{"formula": "zinc-blende indium monophosphide", "sg": "F-43m", "case": "Pt_In, in the q = -1 charge state", "xc": "HSE", "remark": "rough, as its electronic state depends on the k-points", "Pt-P bond length (4 nearest P atoms) [Å]": 2.36}